PBEsol gives (In, Ta) co-doped monoclinic HfO₂ (P21/c) with 12.5% In and 12.5% Ta on the cation sites (zero pressure, one Hf₂₄In₄Ta₄O₆₄ SQS) (remark: not checked against measurements) an energy relative to the polar orthorhombic Pca2_1 phase of -47.1 meV per formula unit. HSE06 on r2SCAN geometries predicts that a Zn atom (bonded to 4 O at 1.92 to 2.15 Å) in a-InGaZnO₄ cooled at a rate of 270 × 10¹² K/s (defect-free quenched configuration #5) (remark: such values missed their lab check; a learned potential made the glass) has a C_Q(⁶⁷Zn) of 14.2 MHz. r2SCAN-D4/SMD//B3LYP-D4 with no outer waters and a literature proton hydration energy gives the aqueous equilibrium [Ge(C4H4O6)(OH)3(H2O)]⁻ ⇌ [Ge(C4H3O6)(OH)3]²⁻ + H2O + H⁺ (ligand, in any protonation state: L-tartrate) (remark: the same calculation in ωB97M-V/SMD missed its lab check; the method's mean absolute error on like measurements is 4.0 log units) an acid dissociation exponent at 25 °C of 1.7. RPBE//rev-vdW-DF2 predicts that the dissociation of adsorbed CH₂CH₂CH₂C into adsorbed CHCH₂CH₂C and H on Ir(211) has an activation energy from the adsorbed reactant of 0.46 eV. r2SCAN+rVV10 predicts that a freestanding (100)-oriented ZrO₂ thin film 6 cation layers thick, cut from the ferroelectric orthorhombic Pca2_1 phase (polar axis c, 1×2 cell, bare, doped with 2 N for O and 1 O vacancy per 51 Å² cell, dopants in the outermost cation layer) (remark: not checked against measurements; the doped film is only metastable) has a mean number of cations bound to N of 4, an average bond length around nitrogen of 2.155 Å, an average atoms-in-molecules (AIM) charge on nitrogen of -1.67 e, a N–N NN distance of 2.75 Å, a minimum distance r_min from N to the O vacancy site of 2.95 Å and a mean per-bond change in bond vector at large distances from the dopants of 0.01 Å. r2SCAN+rVV10 gives a single iridium atom on the ruthenium (0001) surface covered by a full monolayer of hydrogen at fcc hollow sites (with any surface reaction taken into account) (remark: this method missed its lab check; it reacts with the surface, and a lower structure may well be missing) an energy required to remove the adatom from the surface to vacuum as a free atom of 5.55 eV. HSE06 on r2SCAN geometries gives an O atom (bonded to 3 In and 1 Ga; 3.48 Å from the defect) at an O vacancy (charge 0; the missing O was bonded to 1 In and 2 Ga; nearest metals Ga at 1.5 Å, Ga at 1.6 Å, In at 2.3 Å, In at 3.5 Å and Ga at 3.6 Å) in a-InGaO (In:Ga = 1:1) (remark: such values missed their lab check; a learned potential made the glass; includes a lasting rearrangement of the glass) a C_Q(¹⁷O) of -2.43 MHz. r²SCAN gives carbon impurity at the Σ5 (210)[001] symmetric tilt boundary in fcc rhodium (solute coverage of 1.24 nm⁻²) (remark: this method missed its lab check) an energy change on moving the solute from its most stable bulk Rh site to the most stable segregation site (negative if bound) of -1.05 eV. rev-vdW-DF2 predicts that the reaction Ti(CH3)(NH3)Cp2* → Ti(CH3)(NH2)Cp2* + H* on N/Ti-terminated TiN(100) (remark: this method puts whole depositions too far uphill) has a reaction energy for separately adsorbed reactants and products of -0.21 eV. HSE06 ΔSCF on r2SCAN geometries gives a Zn atom (neighbours O at 1.97, 2.00, 2.04, 2.11 and 2.24 Å; nearest metal Ga at 2.86 Å) in amorphous Ga-Zn oxide (Ga:Zn = 1:1) (defect-free, quenched sample 2) (remark: not checked against measurements; a learned potential made the glass) a core-electron binding energy shift ΔCEBE of Zn 2p from the Zn mean in the defect-free film of -0.53 eV. r2SCAN on r2SCAN+rVV10 geometries predicts that a C atom (in C4H12NSi; bonded to 3 H and N; one of 2 alike) of the adsorbed product of the step O-H* + SiMe2(NMe2)2 → O-SiMe2(NMe2)* + HNMe2 on α-cristobalite SiO2(101) with 4.9 single silanols per nm² (coverage 0.61 per nm²) (remark: the product may have lower forms) has a net Bader charge of the carbon atom in the ground state of 0.32 e, a Q_Bader of C (final state, incl. core-hole charge) of -0.79 e, an increase in the adsorbate's Bader electron population with the core hole (an overestimate of the charge transfer) of 0.07 and a range of initial-state C 1s core-level shifts among like atoms (max − min) of 0.29 eV. PBEsol predicts that a lone Cu adatom on the Au-alloyed Mo(110) surface, with Au in 25% of top-layer sites (remark: not checked against measurements; the added element's arrangement is assumed) has a minimum activation energy for surface diffusion by hopping of 0.579 eV and an energy barrier for the exchange mechanism with a surface atom of 0.598 eV. ωB97X-D3(BJ) gives gaseous BCl3(py)⁻ (doublet, anion of: trichloro(pyridine)boron) a zero-point energy of 2.630 eV. RPBE//rev-vdW-DF2 gives Mo(NH₃)F₅* → Mo(NH₂)F₅* + H* on the Mo/N-terminated β-Mo₂N(001) surface an activation energy from the adsorbed reactant of 1.51 eV. r2SCAN ΔSCF predicts that F at an interstitial site (Fᵢ) in gallium mononitride (GaN) (charge +1, atom: N with 1 F at 1.52 Å and 3 Ga at 1.96 to 2.00 Å, 1.5 Å from the defect) (remark: such values missed their lab check) has an initial-state N 1s binding-energy shift with respect to the pristine crystal of 2.65 eV. B2GP-PLYP-D3(BJ)//ωB97X-D3(BJ) predicts that the gas-phase ion-pair formation e⁻ + tBuOH → tBu⁺ + OH⁻ + e⁻ (parent molecule: tert-butanol) (remark: not checked against measurements) has a thermochemical threshold Eth(0 K) of 8.92 eV. optB88-vdW gives pyrrole adsorbed on bare C54-TiSi2(001) (coverage 0.64 per nm², intact) (remark: not checked against measurements; the thin slab distorts; the surface is metastable, as it has a lower form) an energy of adsorption, negative when adsorption is favorable of -1.25 eV. HSE06 predicts that a Si vacancy near the interface of HfO2/SiO2 on Si0.75Ge0.25(001) strained to Si (7.3 Å into the Si0.75Ge0.25 from interface 1, the upper (001) face of Si0.75Ge0.25 against SiO2, at a site bonded to 2 Ge + 2 Si) (remark: one site in one model; not converged with the cell's size; a charge may be bound only by the small cell; an unsure charge correction; this method missed its lab check; includes rebonding) has a configuration coordinate displacement ΔQ for the 0/-4 transition of 10.6 amu^½ Å. PBE0-D3(BJ) gives the gas-phase reaction SiHMe3 + H2O → SiMe3(OH) + H2 a modulus of the imaginary harmonic frequency of the transition structure of 974 cm^-1, an interatomic distance between oxygen and hydrogen in the transition state, for the bond that breaks of 1.098 Å, an interatomic distance between silicon and hydrogen in the transition state, for the bond that breaks of 1.785 Å, a H-H distance of the forming bond at the TS of 1.163 Å and a transition-state Si-O bond length (bond being formed) of 1.946 Å. transition-state theory with Eckart tunneling on PBE0-D3(BJ)//ωB97X-D3(BJ) predicts that the addition reaction RuOF₄ + H₂ → RuH(OH)F₄ in the gas phase (remark: not checked against measurements; spin-contaminated; needs a change of spin, so may be far slower; may be far slower at low pressure; a path in another spin may be far faster) has a log₁₀ k∞ at 100 °C (singlet PES, k∞ in cm³ molec⁻¹ s⁻¹) of -37.2, a log₁₀ k∞ at 200 °C (singlet PES, k∞ in cm³ molec⁻¹ s⁻¹) of -32.1, a log₁₀ k∞ at 300 °C (singlet PES, k∞ in cm³ molec⁻¹ s⁻¹) of -28.7 and a log₁₀ k∞ at 400 °C (singlet PES, k∞ in cm³ molec⁻¹ s⁻¹) of -26.1. r2SCAN+rVV10//rev-vdW-DF2 predicts that the dissociation of adsorbed NCHO into adsorbed NCO and H on Cu(111) (remark: the same calculation in rev-vdW-DF2 missed its lab check) has an activation energy from the adsorbed reactant of 1.06 eV. B2GP-PLYP-D3(BJ)//ωB97X-D3(BJ) gives the ionizing electron–HfCl₃(NH₃) collision in the gas phase that yields the HfCl₃ cation, a neutral NH₃ fragment and 2 free electrons (remark: not checked against measurements) a thermochemical threshold Eth(0 K) of 8.77 eV. PBEsol predicts that pseudomorphic V on clean TiN(100) (remark: the same calculation in r2SCAN+rVV10 missed its lab check on wetting) has an incremental formation energy per atom of layer 1 vs. unstrained bulk metal (negative values indicate wetting) of 1.16 eV, a formation energy per atom of monolayer 2 relative to the unstrained bulk metal of -0.52 eV, a formation energy per atom of monolayer 3 relative to the unstrained bulk metal of -0.23 eV and an areal energy cost of depositing the first monolayer from the bulk metal (negative if favorable) of 2.09 J/m^2. r2SCAN+rVV10 predicts that the reaction OH* + Hacac → acac* + H2O (Hacac = acetylacetone (enol)) on amorphous MoO₃ slab with a surface OH density of 4.1 per nm², modeling the native oxide on molybdenum (1.46 nm² surface unit cell) (remark: this method missed its lab check on barriers; a structure isn't fully relaxed; one patch of a glass that a learned potential made) has an Ea from the adsorbed state of 0.58 eV.